First-principles data

| Crystal | System | Functional | Remark | Result |
|---|---|---|---|---|
| reaction Ru(tmm)(CO)3* → Ru(tmm)(CO)2* + CO* on Ru(0001) precovered with 10.1 O per nm² | 1.59 nm² cell, tmm: trimethylenemethane | RPBE//rev-vdW-DF2 | the reactant is unbound in this method, so this means little | activation energy (Ea) relative to the adsorbed reactant state 0.35 eV |
| conversion of the ring species cyclo[CH2CH2CH2CH2CH2CH2]* to cyclo[CH2CH2CH2CH2CH2CH]* with release of H* onto Mo(110) | - | optB88-vdW//rev-vdW-DF2 | the same calculation in rev-vdW-DF2 missed its lab check | activation energy (Ea) relative to the adsorbed reactant state 0.78 eV; energy of the activated complex relative to the reactant in the gas phase 0.06 eV |